{"formula": "Na2Sb5O3(SCN)2F9", "sg": "P-1", "xc": "r2SCAN+rVV10", "average volume per atom [A^3/atom]": 15.9}
{"formula": "CsSi2P3", "sg": "C2/c", "xc": "r2SCAN meta-GGA", "average volume per atom [A^3/atom]": 24.6}
{"formula": "Ti6Ir2In", "sg": "C2/m", "xc": "r2SCAN meta-GGA", "L* (CIELAB colour)": 79, "CIE a*": -1, "colour coordinate b*": 4, "colour coordinate C* (CIELAB)": 4}
{"formula": "SrCu2S2", "sg": "I4/mmm", "xc": "r2SCAN + spin-orbit coupling", "spin-orbit-induced spin splitting in the valence band [meV]": 0.00, "spin-splitting parameter α of the valence band [eV Å]": 0.00, "SOC-induced conduction-band spin splitting [meV]": 0.00, "spin-splitting strength α in the conduction band [eV Å]": 0.00}
{"formula": "Rb3AlP2", "sg": "Ibam", "xc": "r2SCAN+rVV10", "electron m* (∥ a) [m_e]": 0.20, "effective mass of electrons along the crystallographic b axis [m_e]": 0.27, "electron m* (∥ c) [m_e]": 0.33}
{"formula": "NbW3Mo6", "sg": "P21/m", "xc": "r2SCAN meta-GGA", "ρλ product along the least favorable axis [×10⁻¹⁶ Ω m²]": 8.74}
{"formula": "Rb2BiNpS4", "sg": "P2/m", "xc": "r2SCAN+rVV10 shifted to the HSE06 gap", "index of refraction at 589 nm for light polarized perpendicular to the ab-plane": 2.44, "index of refraction along a at a wavelength of 589 nm": 2.64, "nb(589 nm)": 2.84}
{"formula": "SrPd7Sb2P2", "sg": "C2/m", "xc": "r2SCAN meta-GGA", "Sb NQCC (absolute value) [MHz]": 136, "highest ν_NQR(Sb) [MHz]": 37.8, "P-site Vzz [×10²¹ V/m²]": -1.84, "phosphorus electric field gradient (EFG) asymmetry parameter": 0.02}
{"formula": "PaTcPO", "sg": "P4/nmm", "xc": "r2SCAN meta-GGA", "mean Bader basin volume V_Bader of Pa [Å^3]": 17.9, "mean Bader basin volume V_Bader of Tc [Å^3]": 15.0, "mean Bader basin volume V_Bader of P [Å^3]": 17.1, "mean Bader basin volume V_Bader of O [Å^3]": 11.3}
{"formula": "ZrVFe", "sg": "Amm2", "xc": "r2SCAN meta-GGA", "Zr 4d orbital occupancy per atom": 3.2, "barycentre of the filled part of the Zr 4d band referenced to the Fermi energy [eV]": -1.69, "V 3d orbital occupancy per atom": 4.0, "barycentre of the filled part of the V 3d band referenced to the Fermi energy [eV]": -1.38, "Fe 3d orbital occupancy per atom": 6.7, "barycentre of the filled part of the Fe 3d band referenced to the Fermi energy [eV]": -2.51}
{"formula": "LaPtAs", "sg": "I41md", "xc": "r2SCAN meta-GGA", "ωp [eV]": 2.39, "Fermi velocity vF (rms) [×10⁵ m/s]": 3.47, "ρλ [×10⁻¹⁶ Ω m²]": 32.4, "lowest Drude plasma frequency [eV]": 1.63, "maximum Drude plasma frequency [eV]": 2.69, "ρ × λ (best axis) [×10⁻¹⁶ Ω m²]": 24.9}
{"formula": "KCd2Zn2P3", "sg": "R-3m", "xc": "r2SCAN meta-GGA", "average net Bader charge per K atom [e]": 0.79, "average net Bader charge per Cd atom [e]": 0.57, "average net Bader charge per Zn atom [e]": 0.65, "average net Bader charge per P atom [e]": -1.08}
{"formula": "Y6Ru5Pt", "sg": "Immm", "xc": "r2SCAN meta-GGA", "average net Bader charge per Y atom [e]": 1.55, "average net Bader charge per Ru atom [e]": -1.49, "average net Bader charge per Pt atom [e]": -1.80}
{"formula": "C9H14BrNO", "sg": "Cc", "xc": "r2SCAN+rVV10", "O-site Vzz [×10²¹ V/m²]": 24.5, "oxygen electric field gradient (EFG) asymmetry parameter": 0.44, "O NQCC (absolute value) [MHz]": 15.2, "highest ν_NQR(O) [MHz]": 4.39, "N-site Vzz [×10²¹ V/m²]": 3.72, "nitrogen electric field gradient (EFG) asymmetry parameter": 0.47}
{"formula": "Pr2Fe2O3Se2", "sg": "I4/mmm", "xc": "r2SCAN meta-GGA", "Neel point ignoring 4f magnetism [K]": 102, "mean-field ordering temperature excluding 4f moments [K]": 265, "Curie–Weiss temperature excluding 4f moments [K]": -73, "width of the magnon spectrum [meV]": 48, "max. magnon speed [km/s]": 12}
{"formula": "K3CeF8", "sg": "Pm-3m", "xc": "r2SCAN meta-GGA", "fluorine electric field gradient (EFG) asymmetry parameter": 0.00}